Simulation summary

## Li3As4O12 (P-1)
r2SCAN results
shear modulus G: 48 GPa
modulus of elasticity: 124 GPa

## BeInAl2AsTeSe3 (P1)
r2SCAN results
shear modulus G: 28 GPa
modulus of elasticity: 69 GPa

## BiS3Cl3 (P-3)
r2SCAN results
shear modulus G: 2 GPa
modulus of elasticity: 5 GPa

## TiTa2Si2B4 (Immm)
r2SCAN results
shear modulus G: 220 GPa
modulus of elasticity: 510 GPa